Calculated properties

With HSE, we obtain for an orthorhombic SrCaSn2O6(100) slab (Pmn21) (SrCaO2-terminated, with 2 O beneath, from the bulk band edges) an electron affinity of 1.64 eV. Calculations on an orthorhombic Y4GeO8(110) slab (Pnma) (O-terminated, with YO, O and 2 O beneath, from the bulk band edges) with HSE yield an electron affinity of 1.91 eV. With HSE, we obtain for an orthorhombic KBaFeO3(021) slab (Cmce) (BaFeO2-terminated, with K beneath, from the bulk band edges) an electron affinity of -0.15 eV. With r²SCAN, we obtain for a monoclinic Sr2Sb2O2S3(010) slab (C2/m) (Sr2Sb2O2S3-terminated, with Sr2Sb2O2S3 beneath, from the bulk band edges) an electron affinity of 2.64 eV. Calculations on a monoclinic HgCdO2(11-1) slab (C2/m) (O-terminated, with HgCd beneath, from the bulk band edges) with HSE yield an electron affinity of 4.22 eV. Calculations on the (011) surface of Sr2VO4Cl (Pbcm) (ending in O over Cl, from the bulk band edges) with HSE yield an electron affinity of 2.31 eV. Calculations on the (001) surface of Mg3Ta2O8 (C2/c) (ending in half a plane of Mg over 2 O, from the bulk band edges) with HSE yield an electron affinity of 2.13 eV. With HSE, we obtain for the (001) surface of Ca2B2O5 (P21/c) (ending in O over Ca, from the bulk band edges) an electron affinity of 0.61 eV. Calculations on a rhombohedral CaIn2HfO6(01-12) slab (R3) (terminated by 2 O, with CaHf beneath, from the bulk band edges) with r²SCAN yield an electron affinity of 2.47 eV. Calculations on a γ-Cu2V2O7(001) slab (terminated by a half-occupied layer of Cu, with O, 2 O and V beneath, from the bulk band edges) with HSE yield an electron affinity of 4.51 eV. Calculations on the (01-12) surface of AuScO2 (R-3m) (ending in O over AuSc, from the bulk band edges) with HSE yield an electron affinity of 2.47 eV. Calculations on a monoclinic AgAlSeS(110) slab (Cc) (Se-terminated, with Al beneath, from the bulk band edges) with HSE yield an electron affinity of 3.94 eV. Calculations on a post-perovskite CaSnO3(001) slab (O-terminated, with Sn beneath, from the bulk band edges) with r²SCAN yield an electron affinity of 4.39 eV. With HSE, we obtain for an orthorhombic Ba2In2O5(010) slab (Pmm2) (terminated by a half-occupied layer of InO2, with Ba beneath, from the bulk band edges) an electron affinity of 4.26 eV. Calculations on a triclinic C7H5LaO7S(010) slab (P-1) (O-terminated, with 2 H beneath, from the bulk band edges) with r²SCAN+rVV10 yield an electron affinity of 3.30 eV. With r²SCAN, we obtain for a double perovskite LiLa2SbO6(011) slab (terminated by a half-occupied layer of Li, with O beneath, from the bulk band edges) an electron affinity of 0.52 eV. With HSE, we obtain for a cubic Hf3SiO8(100) slab (P-43m) (terminated by 2 O, with 2 Hf beneath, from the bulk band edges) an electron affinity of 2.79 eV. Calculations on a trigonal KNaThF6(01-11) slab (P-3) (F-terminated, with KF2 beneath, from the bulk band edges) with r²SCAN yield an electron affinity of 1.50 eV. With HSE, we obtain for a rhombohedral Ba3Sc4O9(02-27) slab (R-3m) (Ba3Sc4O9-terminated, with Ba3Sc4O9 beneath, from the bulk band edges) an electron affinity of 0.23 eV. With r²SCAN, we obtain for a rhombohedral NaErSe2(10-11) slab (R-3m) (terminated by a half-occupied layer of Na, with Se beneath, from the bulk band edges) (remark: 4f levels left out) an electron affinity of 2.91 eV. With HSE, we obtain for the (111) surface of thortveitite-type In2Ge2O7 (C2/m) (ending in O over InO, from the bulk band edges) an electron affinity of 4.69 eV. Calculations on the (110) surface of Rb2In3 (I4/mmm) (ending in half a plane of Rb over In, from the bulk band edges) with r²SCAN yield an electron affinity of 2.28 eV. With HSE, we obtain for the (01-12) surface of Ti2FeNiSb2 (R3m) (ending in 2 Ti over FeNi, from the bulk band edges) an electron affinity of 2.76 eV. With HSE, we obtain for a triclinic Ba3Sb2O6(011) slab (P-1) (Sb-terminated, with Ba beneath, from the bulk band edges) an electron affinity of 0.89 eV.